Within r2SCAN+rVV10, CuAlSnF7 (P4/nmm) is found to have a ΔEf of -2.70 eV atom⁻¹.
Ga1 Hf2 O4 (Imm2, #44) was studied in r2SCAN meta-GGA, where its ΔEf equals -3.17 eV atom⁻¹.
Co1 Fe1 P1 (P-62m, #189) was studied in r2SCAN meta-GGA (remark: the magnetic order is undecided), where its magnetic moment per atom equals 0.74 μB per atom.
Al2 As1 Au5 Sr1 (I4mm, #107) was studied in r2SCAN meta-GGA, where its calculated bandgap energy equals 0.00 eV.